First-principles data

## corundum (Al$_{2}$O$_{3}$), Cl substitutional on O, spin state with total moment 1 μB for defect charge 0 and 0 μB for defect charge -1
DD-r²SCAN results
remark: one charge is never the lowest (negative U)
mass-weighted displacement ΔQ between charge states 0 and -1: 2.06 amu^½ Å
largest atomic displacement between the 0 and -1 charge states: 0.22 Å